According to LAK on r2SCAN geometries, a Ga atom (bonded to 4 O; 2.91 Å from the defect) at an O vacancy (charge +2; the missing O was bonded to 2 In and 1 Ga; nearest metals In at 2.4 Å, In at 2.5 Å, Ga at 2.9 Å, Ga at 3.0 Å and Zn at 3.1 Å) in a-InGaZnO4 at a low density of 5.53 g/cm³ (remark: such values missed their lab check; a learned potential made the glass) has a quadrupole coupling C_Q of ⁷¹Ga of 14.0 MHz.